First-principles data

orthorhombic zinc orthosilicate (Zn$_2$SiO$_4$) in Imma, no. 74 / HSE06 hybrid DFT / calculated least direct gap: 4.63 eV; vs experimental value: Zn2SiO4 (willemite, R-3): band gap = 5.4 eV
monoclinic barium disulfide (BaS$_2$) in C2/c, no. 15 / HSEsol / formation energy: -1.63 eV/atom
SrCu2RhN3 in Pm / r2SCAN meta-GGA (remark: the magnetic order is undecided) / net magnetic moment: 0.01 μB/atom
monoclinic Lu$_4$Cu$_4$Mn$_3$FeSc$_4$O$_{20}$ in Pm, no. 6 / r2SCAN+U / formation energy: -2.83 eV/atom
triclinic intermetallic Ru$_3$Bi$_5$ in P$\bar{1}$, no. 2 / r2SCAN+rVV10 / net magnetic moment: 0.00 μB/atom
hexagonal TiWC$_2$ (titanium tungsten carbide) in P6$_3$/mmc, no. 194 / r2SCAN meta-GGA / shear modulus: 232.7 GPa / Young's modulus: 566 GPa
monoclinic InSbSiSe$_5$ in P2$_1$/c, no. 14 / r2SCAN+rVV10 / volume: 29.1 Å³/atom
Al2RhO5 in P21/c / r2SCAN meta-GGA / density: 5.35 g/cm³ / energy above competing phases: 51 meV/atom / cohesive energy: 5.73 eV/atom / states at Fermi level: 0.08 per eV per atom
orthorhombic intermetallic NdCr$_2$Fe$_2$Al$_8$ in Fmmm, no. 69 / r2SCAN meta-GGA / bulk modulus: 101 GPa
(311)-oriented monoclinic intermetallic Co$_4$Pd surface in C2/c, no. 15 / r2SCAN+rVV10 / work function: 4.83 eV
trigonal ordered Sc$_{0.2}$In$_{0.8}$N in P3m1, no. 156 / r2SCAN meta-GGA / density: 6.24 g/cm³ / energy above competing phases: 48 meV/atom / cohesive energy: 4.22 eV/atom / states at Fermi level: 0.02 per eV per atom
Pd3Pb2As in Cmc21 / r2SCAN meta-GGA / formation energy: -0.36 eV/atom